Calculated properties

The (010) surface of Bi₃SbSeTe₅ (Cm) (t_film = 4.3 Å) was studied in DFT-PBEsol, where its mean distance to the nearest neighbour equals 2.777 Å, its distance between the film's outermost nuclei equals 3.948 Å and its shortest distance between two atoms equals 2.569 Å.

The (100) surface of Pb₃S₂Se (C2/m) (t_film = 12.9 Å) was studied in DFT-PBE, where its mean distance to the nearest neighbour equals 2.823 Å, its distance between the film's outermost nuclei equals 11.01 Å and its shortest distance between two atoms equals 2.777 Å.